DFT results

- Ru3Rh (010) in Pmmn, 6.5 Å slab: DFT (PBEsol) density of states within about 0.2 eV of the Fermi level 1.377 states/eV per atom
- Ca3Au (100) in Pnma, 7.8 Å slab: DFT (LDA) (remark: doubtful) density of states within about 0.2 eV of the Fermi level 0.819 states/eV per atom
- D024 TiNi3 (0001), 14.6 Å slab: r2SCAN+rVV10 (remark: doubtful) density of states within about 0.2 eV of the Fermi level 0.374 states/eV per atom
- hcp Co in P63/mmc: WC density of states within about 0.2 eV of the Fermi level 0.849 states/eV per atom, spin polarisation near the Fermi level -60.39 %, largest spin moment on one atom 1.611 μB; vs experimental value: ordered moment 1.72 μB (for Co, 0 K, neutron diffraction)